We ran r²SCAN-D4//ωB97X-D3(BJ) on the gas-phase dissociative electron attachment e⁻ + HfCp2(OMe) → HfCp2⁻ + OCH3 (remark: not checked against measurements) and found that its minimum energy thermochemically required for the reaction at 0 K is 4.50 eV.
When the gas-phase ion-pair formation e⁻ + FeCpH(CO)2 → FeH(CO)2⁺ + Cp⁻ + e⁻ is calculated with ωB97M-V//ωB97X-D3(BJ) (remark: not checked against measurements; a ground state's spin is unsure; a structure keeps a stray imaginary mode), the minimum energy thermochemically required for the reaction at 0 K is 9.49 eV.
When the gas-phase dissociative electron attachment e⁻ + MoCl2(OEt) → MoCl(OEt) + Cl⁻ is calculated with CCSD(T)//ωB97X-D3(BJ) (remark: not checked against measurements), the minimum energy thermochemically required for the reaction at 0 K is 0.68 eV.
We ran PBE0-D3(BJ)//ωB97X-D3(BJ) on the gas-phase dissociative ionization e⁻ + Ni(CO)3(thf) → Ni(CO)2(thf) + CO⁺ + 2 e⁻ (thf: tetrahydrofuran) (remark: not checked against measurements) and found that its minimum energy thermochemically required for the reaction at 0 K is 15.07 eV.
When dissociative electron attachment to gas-phase AlHFCl yielding F⁻ and AlHCl is calculated with ωB97M-V//ωB97X-D3(BJ) (remark: not checked against measurements), the minimum energy thermochemically required for the reaction at 0 K is 3.41 eV.
When the gas-phase dissociative electron attachment e⁻ + RuCpCl → RuCl⁻ + Cp is calculated with PBE0-D3(BJ)//ωB97X-D3(BJ) (remark: not checked against measurements), the minimum energy thermochemically required for the reaction at 0 K is 2.95 eV.
We ran ωB97M-V//ωB97X-D3(BJ) on the gas-phase ion-pair formation e⁻ + AlH2(OtBu) → AlH2⁻ + OtBu⁺ (rearranged) + e⁻ (remark: not checked against measurements) and found that its minimum energy thermochemically required for the reaction at 0 K is 9.78 eV.
We ran PBE0-D3(BJ)//ωB97X-D3(BJ) on the gas-phase ion-pair formation e⁻ + Rh(C5Me5)(CO) → Rh(CO)⁻ + C5Me5⁺ + e⁻ (remark: not checked against measurements; a ground state's spin is unsure) and found that its minimum energy thermochemically required for the reaction at 0 K is 8.36 eV.